With HSE06 hybrid DFT, we obtain for a technetium atom occupying a titanium lattice site (Tc_Ti) in rutile titanium dioxide (charge +1, spin 1, about C2 symmetry, nucleus: Ti with 6 O at 1.88 to 2.03 Å, 3.01 Å from the atom with the most spin, mean of 2 alike) (remark: not checked against measurements) a quadrupole coupling eQVzz/h of ⁴⁷Ti of -18.6 MHz and a field-gradient asymmetry η of 0.10.